Formula  Case  Functional  Remark  Result
Zn-on-Si substitutional defect near the amorphous SiO2/amorphous InGaZnO4 heterointerface  distance to interface 2 = 0.8 Å, in a-SiO2, O coordination number 4  HISS  one site in one model; a metastable level in HSE06; includes a wider rearrangement of the stack; involves a charge at which the stack's own anions bond to each other; not converged with the cell's size; the same calculation in HSE06 missed its lab check  thermodynamic charge-state transition energy (0/-1) measured from the valence band top of amorphous InGaZnO4 2.48 eV
V_O with added N near the a-Al2O3/a-InGaZnO4 interface  d_int = 1.4 Å (in a-Al2O3, from interface #2)  TASK  one site in one model; the glass itself may hold the carrier; the passivant doesn't stay bonded at the defect; includes a wider rearrangement of the stack; an unsure charge correction; the same calculation in HSE06 missed its lab check  thermodynamic charge-state transition energy (+5/+4) measured from the valence band top of amorphous InGaZnO4 0.43 eV; thermodynamic charge-state transition energy (+4/0) measured from the valence band top of amorphous InGaZnO4 0.70 eV
C_O-H complex near the a-HfO2/a-InGaZnO4 interface  d_int = 1.0 Å (in a-InGaZnO4, from interface #2)  HSE06  one site in one model; one charge is only metastable; the passivant doesn't stay bonded at the defect; includes a wider rearrangement of the stack; an unsure charge correction; this method missed its lab check  thermodynamic charge-state transition energy (+7/+6) measured from the valence band top of amorphous InGaZnO4 3.97 eV; thermodynamic charge-state transition energy (+5/+4) measured from the valence band top of amorphous InGaZnO4 4.23 eV